Computed values

a free-standing (010) film of 8 cation layers cut from polar orthorhombic (Pmn21) HfO2, indexed on a 3.4 × 5.1 × 3.8 Å cell, bare by HSE06 on r²SCAN+rVV10 geometries (remark: not checked against measurements; it may have no barrier to the lower form; only metastable) -> γ_surf (mean of both faces) 0.8 J/m², ΔE_tot w.r.t. the bulk P21/c phase 296.3 meV per cation, absolute difference in E_vac between the top and bottom surfaces 0.00 eV
unsupported (010) nanosheet comprising 2 cationic layers of orthorhombic Pca21-Hf0.5Zr0.5O2, polar along c, Hf and Zr ordered in alternate layers, after adsorption of 2 H2O on each face of the 27 Å² cell by PBEsol on r²SCAN+rVV10 geometries (remark: the same calculation in r2SCAN+rVV10 missed its lab check) -> γ_surf (mean of both faces, relative to the crystal and free H2O at 0 K) -0.1 J/m²
a free-standing (010) film of 6 cation layers cut from monoclinic (P21/c) ZrO2, at +3% biaxial strain, bare by LDA on r²SCAN+rVV10 geometries (remark: not checked against measurements) -> γ_surf (mean of both faces, relative to the equally strained crystal) 1.9 J/m², total energy minus that of the strain-free bulk P21/c structure 656.6 meV per cation, energy of the bulk counterpart under the same strain above the strain-free bulk P21/c phase 82.1 meV per cation, absolute difference in E_vac between the top and bottom surfaces 0.00 eV
Al3Zr (I4/mmm), (103)-oriented surface, outer planes as cut: Al/Al/Al/Al at depths of 0.0/0.4/0.8/1.2 Å, number 2 by rising energy of 2 such terminations, which differ deeper down, axes: 4.0 × 4.0 × 17.3 Å by optB88-vdW//rev-vdW-DF2 (remark: not checked against measurements) -> γ_surf (at mid-range chemical potentials) 1.5 J/m²
NiSi (Pnma), (102)-oriented surface, outer planes as cut: Ni/Ni/Si/Ni at depths of 0.0/0.6/1.2/1.3 Å, axes: 5.2 × 3.4 × 5.6 Å by rev-vdW-DF2 (remark: not checked against measurements) -> γ_surf (at mid-range chemical potentials) 2.3 J/m², γ_surf (Si-poor limit) 2.2 J/m², γ_surf (Si-rich limit) 2.4 J/m²
AlCu (C2/m), (100)-oriented surface, outer planes as cut: Al/Cu/Cu/Al at depths of 0.0/0.9/1.0/1.9 Å, axes: 12.1 × 4.1 × 6.9 Å by rev-vdW-DF2 (remark: not checked against measurements) -> γ_surf 1.7 J/m²
unsupported ultrathin film of alpha-phase Al2O3 (corundum, R-3c) consisting of 8 cation layers parallel to (01-12), indexing cell: 4.8 × 4.8 × 13.0 Å, surface substitution: O → 2 F, count on each face: 1 per 24 Å² cell by PBEsol on r²SCAN+rVV10 geometries (remark: not checked against measurements) -> γ_surf (mean of both faces, relative to the crystal and free HF and H2O at 0 K) 0.7 J/m², energy relative to the bulk α (corundum, R-3c) phase and free HF and H2O at 0 K 123.5 meV per cation, formation energy of the F-substituted slab from the clean slab and HF with loss of H2O, per O replaced by 2 F (negative if favourable) -1.795 eV, absolute difference in E_vac between the top and bottom surfaces 0.01 eV
Al3Nb (I4/mmm), (110)-oriented surface, outer planes as cut: AlNb/Al2/AlNb/Al2 at depths of 0.0/1.4/2.7/4.1 Å, axes: 3.8 × 3.8 × 8.6 Å by RPBE//rev-vdW-DF2 (remark: not checked against measurements) -> γ_surf (at mid-range chemical potentials) 2.4 J/m²
NiSi2, (111)-oriented surface, fluorite phase, no surface reconstruction, intact Si-Ni-Si triple layer on top by r²SCAN+rVV10 on rescaled PBEsol geometries (remark: not checked against measurements) -> γ_surf 1.4 J/m²
6-cation-layer unsupported (112) slab of anatase TiO2 (space group I41/amd), peroxide-type oxygen adsorption on both sides, 1 O per side per 29 Å² cell by r²SCAN+rVV10 (remark: not checked against measurements) -> γ_surf (mean of both faces, relative to the crystal and free O2 at 0 K) 1.3 J/m², E_ads per O bound as peroxide (vs. bare film + O2, negative if favorable) 0.305 eV, absolute difference in E_vac between the top and bottom surfaces 0.01 eV, ΔIP vs. bare film (bulk VBM reference, mean of both surfaces) 0.08 eV